Simulation summary

- Nb (Im-3m), P on Nb's site at the 1/2⟨111⟩ screw dislocation, Burgers vector 1/2⟨111⟩, line along ⟨111⟩, one defect per 8.5 Å of line: PBEsol bulk value of the shortest P bond length 2.78 Å, Lowdin charge of P, bulk -0.24 e